At the r2SCAN molecular dynamics level, one impact of a neutral 5 eV H atom on structurally rearranged model of a-Si3N4 with F and NH species (normal incidence, aimed 0.1 Å from the highest Si atom, on a line passing 0.69 Å from an F 0.6 Å above the top and 0.10 Å from an Si 0.8 Å below the top, slab at 0 K) (remark: the total energy wasn't well conserved; one trajectory, not a mean; a learned potential made the glass) shows a largest kinetic energy acquired by a recoiling Si atom of the target of 0.16 eV, a largest kinetic energy acquired by a recoiling N atom of the target of 0.07 eV, a largest kinetic energy acquired by a recoiling F atom of the target of 0.70 eV and a largest kinetic energy acquired by a recoiling H atom of the target of 0.05 eV.